{"compound": "rutile TiO2", "space_group": "P42/mnm", "system": "+1.5% biaxial strain in the (110) plane", "method": "HSE06", "calculated E_g^dir [eV]": 3.392, "experiment": "unstrained TiO2 (rutile, P42/mnm): smallest direct gap 3.2 eV"}
{"compound": "CoAl3", "space_group": "Pm-3m", "method": "AM05", "lowest zone-center optical phonon frequency (negative if imaginary) [cm^-1]": 157.8}